{"compound": "non-crystalline In-Ga oxide of metal composition In:Ga = 3:1", "system": "O atom (bonded to 3 In; to 4 In without the defect; 2.14 Å from the defect) at interstitial H (charge -1; as a hydroxyl; nearest metals In at 2.5 Å, In at 2.5 Å, In at 2.8 Å, In at 3.0 Å and In at 3.3 Å)", "method": "r2SCAN", "remark": "not checked against measurements; a learned potential made the glass; it may ionize in a larger cell; metals trap two of the electrons, and in HSE06 such forms are almost never as stable as charge +1; includes a lasting rearrangement of the glass; without the cell's charged background, about 0.2 eV higher per unit of positive charge; with the core hole its sign may differ", "O 1s XPS binding energy shift (initial-state approximation) referenced to the mean of all O sites in the defect-free film [eV]": -0.56, "O 1s binding energy shift in the initial-state approximation, relative to the same atom without the defect [eV]": -0.48}
{"compound": "the reaction CoCl2* → CoCl* + Cl* on Al/Co-terminated CoAl(110) precovered with 5.5 C2H5 per nm²", "system": "0.91 nm² cell", "method": "rev-vdW-DF2", "remark": "this method missed its lab check on clean surfaces' barriers; the layer rearranges into a higher form than its reference, and a lower one may exist; the saddle has no imaginary mode on a rigid slab; the search may have missed a lower arrangement of the layer", "forward barrier Ea,fwd, referenced to the adsorbed reactant [eV]": 0.05}